{"compound": "Ga4 In1 N5", "space_group": "#119", "method": "revPBE+D3(BJ)", "reciprocal of the direction-averaged inverse hole effective mass [m_0]": 0.288}
{"compound": "Ge2 Mg1 O5 Si1", "space_group": "#156", "method": "rVV10", "remark": "doubtful: the gap is so narrow that the bands may be inverted", "reciprocal of the direction-averaged inverse hole effective mass [m_0]": 1.732}
{"compound": "alpha-Ga2O3", "space_group": "R-3c", "system": "+1.6% biaxial strain in the (0001) plane", "method": "r²SCAN+D3(BJ)", "reciprocal of the direction-averaged inverse hole effective mass [m_0]": 1.587}
{"compound": "P-gold(I) bromide", "system": "+2.4% biaxial strain in the (001) plane", "method": "DFT (PBE)", "reciprocal of the direction-averaged inverse hole effective mass [m_0]": 0.659}
{"compound": "C5 Si3 Ti2", "space_group": "#160", "system": "-2.4% biaxial strain in the (0001) plane", "method": "DFT (r2SCAN)", "reciprocal of the direction-averaged inverse hole effective mass [m_0]": 0.733, "energy difference ΔE with respect to the unstrained lattice [meV per atom]": 19.59, "direction-averaged in-plane stress σ_ip (positive for tension) [GPa]": -11.81}
{"compound": "YScAlN3", "space_group": "P3m1", "method": "DFT (PBE)", "reciprocal of the direction-averaged inverse hole effective mass [m_0]": 0.431}
{"compound": "chromium niobate (CrNbO4)", "space_group": "#63", "method": "DFT (r2SCAN)", "remark": "not the ground state; doubtful", "reciprocal of the direction-averaged inverse hole effective mass [m_0]": 2.471}
{"compound": "alpha-quartz silica", "system": "-0.5% biaxial strain in the (0001) plane", "method": "PBE+D4", "remark": "doubtful: the differences between the cells may be largely numerical noise or rounding", "reciprocal of the direction-averaged inverse hole effective mass [m_0]": 3.284}
{"compound": "bismuth tantalate (BiTaO4)", "space_group": "#88", "system": "on the lattice of BiVO4", "method": "WC", "reciprocal of the direction-averaged inverse hole effective mass [m_0]": 1.422}
{"compound": "Mo1 S7 Se1 W3", "space_group": "#156", "system": "-1% uniaxial strain along [1-100]", "method": "DFT (r2SCAN)", "reciprocal of the direction-averaged inverse hole effective mass [m_0]": 0.822}
{"compound": "Hf3 O8 Zr1", "space_group": "#115", "system": "+2.4% biaxial strain in the (001) plane", "method": "DFT (PBE)", "remark": "doubtful", "reciprocal of the direction-averaged inverse hole effective mass [m_0]": 1.408}
{"compound": "Mg3 O2 S1", "space_group": "#164", "method": "WC", "reciprocal of the direction-averaged inverse hole effective mass [m_0]": 0.483, "G_H [GPa]": 78.62, "VRH-averaged elastic modulus E [GPa]": 192.3, "elastic constant C11 [GPa]": 221.0, "elastic constant C12 [GPa]": 72.32}